CuV₂O₆ in No. 2 by r2SCAN+U -> computed band gap once filled with Li 1.06 eV